{"compound": "Ir2SnGe", "space_group": "No. 14", "system": "119Sn Mössbauer spectrum", "method": "r²SCAN", "Sn isomer shift δ (vs. CaSnO3 or SnO2) [mm/s]": 1.53, "Sn quadrupole splitting [mm/s]": -0.88, "main component Vzz of the EFG tensor at Sn [×10²¹ V/m²]": 9.36, "η of the EFG at Sn": 0.94}
{"compound": "Rb2SrSnBr6", "space_group": "No. 14", "system": "119Sn Mössbauer spectrum", "method": "r2SCAN+rVV10", "Sn isomer shift δ (vs. CaSnO3 or SnO2) [mm/s]": 4.26, "Sn quadrupole splitting [mm/s]": -0.11, "main component Vzz of the EFG tensor at Sn [×10²¹ V/m²]": 1.27, "η of the EFG at Sn": 0.39}